{"compound": "PdCd", "space_group": "P4/mmm", "system": "(110) surface, 4.2 Å film", "method": "mBEEF", "mean density of states in a window of roughly ±0.2 eV centred on E_F [states/eV per atom]": 0.358}
{"compound": "ZrTi4Co", "space_group": "P4/mmm", "system": "(110) surface, 4.2 Å film", "method": "PBEsol", "mean density of states in a window of roughly ±0.2 eV centred on E_F [states/eV per atom]": 1.345}
{"compound": "Cu2NiO3", "space_group": "Pmmn", "system": "(010) surface, 18.7 Å film", "method": "PBEsol+SOC", "remark": "not the ground state", "mean density of states in a window of roughly ±0.2 eV centred on E_F [states/eV per atom]": 0.589, "largest atomic spin magnetic moment [Bohr magnetons]": 1.333, "maximum absolute m_orb over all atomic sites [Bohr magnetons]": 0.122}
{"compound": "(0 0 1)-oriented Al8 Ir2 Rh1 surface", "space_group": "No. 71", "system": "5.7 Å slab", "method": "HSE12s", "mean density of states in a window of roughly ±0.2 eV centred on E_F [states/eV per atom]": 0.311}
{"compound": "C3 Si1 Ta2 W2", "space_group": "No. 12", "method": "HSE06", "mean density of states in a window of roughly ±0.2 eV centred on E_F [states/eV per atom]": 0.321}
{"compound": "Ge1 Se3 Sn1", "space_group": "No. 162", "method": "r2SCAN+rVV10", "mean density of states in a window of roughly ±0.2 eV centred on E_F [states/eV per atom]": 0.408}
{"compound": "Al2 Ba1 Pt2", "space_group": "No. 139", "method": "HSE06", "mean density of states in a window of roughly ±0.2 eV centred on E_F [states/eV per atom]": 0.371}
{"compound": "(1 0 0)-oriented Ge1 Sc5 Se5 surface", "space_group": "No. 12", "system": "17.1 Å slab", "method": "r2SCAN", "mean density of states in a window of roughly ±0.2 eV centred on E_F [states/eV per atom]": 0.347}
{"compound": "Ni1 Se1", "space_group": "No. 166", "system": "2D slab, 3 monolayers", "method": "r2SCAN+D3(BJ)", "mean density of states in a window of roughly ±0.2 eV centred on E_F [states/eV per atom]": 0.744}
{"compound": "ZrPt7Ge2", "space_group": "I4/mmm", "method": "mBEEF", "mean density of states in a window of roughly ±0.2 eV centred on E_F [states/eV per atom]": 0.260}
{"compound": "(1 0 0)-oriented Ca2 Ga1 Ir2 surface", "space_group": "No. 71", "system": "4.0 Å slab", "method": "LDA", "mean density of states in a window of roughly ±0.2 eV centred on E_F [states/eV per atom]": 0.966}
{"compound": "Ge2 Ni7 Si1", "space_group": "No. 139", "method": "PBEsol", "mean density of states in a window of roughly ±0.2 eV centred on E_F [states/eV per atom]": 0.456, "VRH shear modulus G [GPa]": 66.13, "Young's modulus (Voigt–Reuss–Hill average) [GPa]": 177.7, "elastic modulus C11 [GPa]": 252.1, "elastic modulus C12 [GPa]": 150.0, "elastic modulus C13 [GPa]": 168.8}
{"compound": "Al1 Ir1 La1", "system": "(010)-oriented slab, slab thickness of about 8 Å, indexed in the ordered cell, Al atoms nearest the surface replaced with Ga", "method": "r2SCAN", "mean density of states in a window of roughly ±0.2 eV centred on E_F [states/eV per atom]": 0.682}
{"compound": "(0 0 1)-oriented Mo2 V1 surface", "space_group": "No. 11", "system": "14.9 Å slab", "method": "HSE06", "mean density of states in a window of roughly ±0.2 eV centred on E_F [states/eV per atom]": 0.521}
{"compound": "(1 0 0)-oriented Au2 Pd1 Sn1 surface", "space_group": "No. 119", "system": "6.1 Å slab", "method": "HSE12s", "remark": "doubtful", "mean density of states in a window of roughly ±0.2 eV centred on E_F [states/eV per atom]": 0.318}
{"compound": "(101̄0)-oriented Ag3 Mg4 Rh2 surface", "space_group": "No. 164", "system": "7.7 Å slab", "method": "mBEEF", "mean density of states in a window of roughly ±0.2 eV centred on E_F [states/eV per atom]": 0.421}
{"compound": "(1 0 0)-oriented Nb1 Sb1 Ti1 surface", "space_group": "No. 129", "system": "8.8 Å slab", "method": "HSE06", "mean density of states in a window of roughly ±0.2 eV centred on E_F [states/eV per atom]": 0.687}
{"compound": "NiAs-type IrSn", "method": "SOGGA", "mean density of states in a window of roughly ±0.2 eV centred on E_F [states/eV per atom]": 0.390, "mean Fermi speed [10⁵ m/s]": 8.046}
{"compound": "(1 0 0)-oriented As2 La1 Ni1 surface", "space_group": "No. 129", "system": "7.9 Å slab", "method": "mBEEF", "mean density of states in a window of roughly ±0.2 eV centred on E_F [states/eV per atom]": 0.708}
{"compound": "(1 1 0)-oriented Mg2 Rh1 Zr1 surface", "space_group": "No. 99", "system": "6.9 Å slab", "method": "r2SCAN", "mean density of states in a window of roughly ±0.2 eV centred on E_F [states/eV per atom]": 0.670}
{"compound": "(0 0 1)-oriented Ge1 Ru1 Si1 surface", "space_group": "No. 129", "system": "10.7 Å slab", "method": "r2SCAN-L", "remark": "doubtful", "mean density of states in a window of roughly ±0.2 eV centred on E_F [states/eV per atom]": 0.335}
{"compound": "Au5 Sn4", "space_group": "No. 87", "method": "PBEsol", "mean density of states in a window of roughly ±0.2 eV centred on E_F [states/eV per atom]": 0.420, "elastic modulus C11 [GPa]": 69.60, "elastic modulus C12 [GPa]": 73.25, "elastic modulus C13 [GPa]": 63.89, "elastic modulus C33 [GPa]": 75.81, "elastic modulus C44 [GPa]": 16.40}
{"compound": "(0001)-oriented rhombohedral Ni₃Se₂ surface", "space_group": "No. 155", "system": "14.2 Å slab", "method": "r2SCAN", "mean density of states in a window of roughly ±0.2 eV centred on E_F [states/eV per atom]": 0.678}
{"compound": "Co5Al", "space_group": "P-62m", "system": "(10-10) surface, 14.9 Å film", "method": "PBEsol", "mean density of states in a window of roughly ±0.2 eV centred on E_F [states/eV per atom]": 1.183, "spin polarisation near the Fermi level [%]": -60.54, "largest atomic spin magnetic moment [Bohr magnetons]": 1.649}
{"compound": "(0 1 0)-oriented La1 Mg2 Pt1 surface", "space_group": "No. 63", "system": "15.5 Å slab", "method": "r2SCAN+SOC", "mean density of states in a window of roughly ±0.2 eV centred on E_F [states/eV per atom]": 0.579}
{"compound": "LaZrPd2", "system": "(110) film, about 7 Å thick (on the ordered crystal's own axes)", "method": "BLYP", "remark": "doubtful", "mean density of states in a window of roughly ±0.2 eV centred on E_F [states/eV per atom]": 0.879}
{"compound": "S4 Sb1 V1", "space_group": "No. 12", "system": "2D slab, 2 monolayers", "method": "r2SCAN+D3(BJ)", "mean density of states in a window of roughly ±0.2 eV centred on E_F [states/eV per atom]": 0.313, "spin polarisation near the Fermi level [%]": 78.54, "largest atomic spin magnetic moment [Bohr magnetons]": 1.601}
{"compound": "Bi2 Pd4 Sr1", "system": "(001)-oriented slab, slab thickness of about 11 Å, indexed in the ordered cell, Bi atoms nearest the surface replaced with Sn", "method": "HSE03", "mean density of states in a window of roughly ±0.2 eV centred on E_F [states/eV per atom]": 0.460}
{"compound": "(1 1 0)-oriented Co4 Pt5 Zn1 surface", "space_group": "No. 123", "system": "5.7 Å slab", "method": "WC", "mean density of states in a window of roughly ±0.2 eV centred on E_F [states/eV per atom]": 1.466, "largest atomic spin magnetic moment [Bohr magnetons]": 2.075}
{"compound": "(1 1 0)-oriented Mg1 Sc2 Zn1 surface", "space_group": "No. 225", "system": "4.8 Å slab", "method": "PBEsol", "mean density of states in a window of roughly ±0.2 eV centred on E_F [states/eV per atom]": 1.262}
{"compound": "(1 0 0)-oriented Fe8 Pt1 surface", "space_group": "No. 139", "system": "17.1 Å slab", "method": "PBEsol", "mean density of states in a window of roughly ±0.2 eV centred on E_F [states/eV per atom]": 1.011, "spin polarisation near the Fermi level [%]": -13.81, "largest atomic spin magnetic moment [Bohr magnetons]": 2.956}
{"compound": "(112̄0)-oriented C3 Nb2 Zr2 surface", "space_group": "No. 166", "system": "8.0 Å slab", "method": "LDA", "mean density of states in a window of roughly ±0.2 eV centred on E_F [states/eV per atom]": 0.649}